First-principles data

Q: What does r2SCAN give for Rh₂ZnAl in Fm3̄m?
A: The Im ε_inter at ħω = 0.5 eV is 12, the Im ε_inter at ħω = 0.75 eV is 13, the Im ε_inter at ħω = 1 eV is 15, the Im ε_inter at ħω = 1.25 eV is 14, the Im ε_inter at ħω = 1.5 eV is 15 and the Im ε_inter at ħω = 2 eV is 15.

Task: estimate the r2SCAN result for Zr₂N in I4₁/amd.
Answer: Zr 4d partial density of states at the Fermi level per eV per Zr atom 0.55 and N 2p partial density of states at the Fermi level per eV per N atom 0.064

Q: What does r2SCAN give for BaCa₃Au₄ in P4/mmm?
A: The reflection dip wavelength λ_dip is 520 nm and the reflectivity at the dip wavelength is 25 %.

Q: What does r2SCAN give for Mg5Zn4Ga in P4/mmm?
A: The plasma energy is 8.31 eV, the rms band velocity at the Fermi level is 12.6 ×10⁵ m/s, the ρ·λ is 9.40 ×10⁻¹⁶ Ω m², the smallest principal plasma frequency is 8.00 eV, the maximum plasma frequency is 8.45 eV and the resistivity scaling figure of merit ρλ for the best axis is 9.12 ×10⁻¹⁶ Ω m².

Task: estimate the r2SCAN+rVV10 result for NaBi₂US₆ in R3.
Answer: conduction-band effective mass parallel to the ab plane 7.5 m_e and electron effective mass along c 7.5 m_e

Q: What does r2SCAN give for La₈RuRh₂ in C2/m?
A: The DOS at E_F is 0.96 per eV per atom.

Q: What does r2SCAN give for Ca2PtZn4Ga3 in P-4m2?
A: The Pt 5d orbital occupancy per atom is 9.3, the Pt 5d-band center vs. E_F (occupied states) is -3.18 eV, the Zn 3d orbital occupancy per atom is 10, the Zn 3d-band center vs. E_F (occupied states) is -7.54 eV, the Ga 4s orbital occupancy per atom is 1.6 and the Ga 4s-band center vs. E_F (occupied states) is -6.54 eV.

Q: What does r2SCAN give for YMg₄Al₂ in Cmmm?
A: The real part of the dielectric function at 633 nm is -14 and the optical dielectric constant (imaginary part, 633 nm) is 26.